DFT results

crystal & symmetry & case & functional & calculated E$_g$^dir [eV] \\
\hline
YGa$_2$AlN$_4$ & Pm & (001) plane strained biaxially by -1.6% & DFT-PBEsol & 1.775 \\
Li$_3$Bi (lithium bismuthide) & P6$_3$/mmc & +2.4% uniaxial deformation along [11$\bar{2}$0], cell otherwise fixed & GW (G0W0 from PBE) & 1.389 \\